Simulation summary

Calculations on rhombohedral La2Rh3As (R-3m, #166) with r2SCAN yield a perceptual lightness L* of 78, a CIE 1976 a* coordinate of 2, a b* value of 5 and a C* value in CIELAB color space of 5.
Calculations on monoclinic Pb2CdO2IBr (Cm, #8) with r2SCAN+rVV10 yield a hole density-of-states effective mass of 1.4 m0, a N_V (300 K) of 4.1e+19 cm^-3 and a splitting of the top two valence bands of 0.28 eV.
Calculations on orthorhombic YbFeB4 (Pbam, #55) with r2SCAN yield a N(E_F) with SOC of 0.55 per eV per atom.
With r2SCAN, we obtain for monoclinic Zr2Nb4In3C3 (C2/c, #15) a Bader volume averaged over Zr sites of 13.9 Å3, a Bader volume averaged over Nb sites of 14.9 Å3, a Bader volume averaged over In sites of 24.6 Å3 and a Bader volume averaged over C sites of 12.4 Å3.